DFT results

Calculations on a Zn_Al center (site 1 of 4) in Al8 La3 Sr1 [P3m1] (on 1 of 24 sublattice sites) with r²SCAN yield a lattice constant a of 5.788 Å, a lattice constant c of 9.352 Å, a mean distance from the doped site to its 6 nearest neighbours of 2.855 Å and a change in volume per atom of -0.357 %.

With PET-OMat-S (machine-learned potential), we obtain for Al7 Ga1 Pd6 Sr4 Zn2 [I4̄2m] a shear modulus (Hill average) of 15.51 GPa, a Young's modulus (Hill average) of 43.39 GPa, a highest zone-centre vibration of the computed cell of 266.5 cm⁻¹, an energy of mixing from Sr2Pd3ZnGa4 and Sr2Pd3ZnAl4 in the P-4m2 structure of 5.359 meV/atom, a Poisson's ratio (Hill average) of 0.398 and a longitudinal speed of sound in a polycrystal of 4.073 km/s.

With optB88-vdW, we obtain for h-YInO₃ (remark: doubtful: it includes the strain energy of another functional's geometry) a formation energy of -2.87 eV/atom.

Calculations on Al2 Au2 Cu3 [C2/m] with r²SCAN yield a formation energy of -0.21 eV/atom.

Calculations on Bi2 Cd3 K2 Na2 Sb2 Zn1 [Cm] with LDA (remark: doubtful: it includes the strain energy of another functional's geometry) yield a formation energy of -0.27 eV/atom.

With MS0, we obtain for the (100) surface of HfZrCoSi2 [I-4m2] (3.8 Å film) (remark: doubtful: it includes the strain energy of another functional's geometry) a surface energy of 1.62 J/m2.

Calculations on the N1 Ni8 (111) surface [Fm3̄m] (12.3 Å thick layer) with r²SCAN yield a density of states within about 0.2 eV of the Fermi level of 1.195 states/eV per atom, a spin polarisation near the Fermi level of -52.38 % and a largest spin moment on one atom of 1.004 μB.

With r²SCAN, we obtain for the (100) surface of CuIn2PSe2 [I-4m2] (10.3 Å film) an electron affinity of 4.40 eV.

With PBEsol+DMFT, we obtain for an As_Co center in C15 TiCo₂ [Fd3̄m] (on 1 of 16 sublattice sites) a largest lasting moment of a d shell in the paramagnet of 0.264 μB and a largest instantaneous moment of a d shell of 1.637 μB.

With r²SCAN+SOC, we obtain for the Cd1 S1 Te2 Zn2 (112̄0) surface [P3m1] (6.4 Å thick layer) an electron affinity of 3.57 eV.

Calculations on the As4 Ga4 In1 N1 (112̄0) surface [R3m] (5.9 Å thick layer) with HSE yield a calculated smallest direct gap of 1.270 eV.

With r²SCAN+rVV10, we obtain for a V_Zn× center (site 5 of 5) in Cd5 S8 Se2 Zn5 [Cm] (supercell size: 40 atoms) (remark: doubtful: the moment doesn't fit the electron count, so bands are partly filled on this k-mesh) a net spin moment of the cell of 1.166 μB and a largest spin moment on one atom of 0.234 μB.